| Formula | Space group | Case | experimental value | Theory | Remark | Result |
|---|---|---|---|---|---|---|
| La₂PbI₂ | C2/m | - | - | vdW-DF-C09 | - | volume 38.9 Å³ per atom |
| CoTeO3 | Pnma | (001) surface, 7.9 Å film | - | HISS | not the ground state | largest spin moment on one atom 2.713 μB |
| 6R-TaSe2 | R3m | Al substituting for Ta (site 1 of 2), 1 in 8 | - | rVV10 | doubtful: the cells may differ in a second way, such as a distortion that only some of them made, so their differences needn't come from the stated change | density of states within about 0.4 eV of the Fermi level 0.496 states/eV per atom |
| In2S3 | R-3c | Ti substituting for In, 1 in 16 | - | r2SCAN meta-GGA | doubtful: the run may have ended in a false, metastable or unconverged electronic or spin state | mean distance from the doped site to its 6 nearest neighbours 2.519 Å |
| ZrTe3 | P21/m | Br substituting for Te (site 3 of 3), 1 in 24 | - | r2SCAN+D3(BJ) | - | lattice constant a 5.906 Å; lattice constant b 3.930 Å; lattice constant c 10.19 Å; mean distance from the doped site to its 4 nearest neighbours 3.083 Å; change in volume per atom 0.084 % |
| Hf2Zr2NbS10 | P3m1 | - | - | optB88-vdW | - | density of states within about 0.4 eV of the Fermi level 0.203 states/eV per atom |
| Sr2PdZn3Ga4 | C222 | - | - | WC | - | density of states within about 0.4 eV of the Fermi level 0.421 states/eV per atom |
| YCuSe2 | P3m1 | (11-20) surface, 8.1 Å film | - | HSE06 hybrid DFT | - | electron affinity 2.85 eV |
| Cs₂Mn₃Se₄ | Ibam | neutral Mnᵢ, simulation box of 36 atoms | - | TM | not the ground state | net spin moment of the cell 63 μB; largest spin moment on one atom 4.344 μB |
| Zr₂Nb | P4/nmm | neutral Zr_{Nb}, 24-atom host supercell, Nb-rich regime | - | HSE06 hybrid DFT | doubtful: it includes the strain energy of another functional's geometry | formation energy 0.24 eV |
| Ti₃NbFe₂(110) surface | P4/mmm | 8.3-Å-thick slab | - | r2SCAN meta-GGA | - | density of states within about 0.2 eV of the Fermi level 0.900 states/eV per atom |
| InGaSb₂(110) surface | Pmc2₁ | 11.6-Å-thick slab | bulk Ga0.5In0.5Sb (alloy, F-43m): band gap = 0.34 eV | r2SCAN meta-GGA | - | computed band gap 0.78 eV |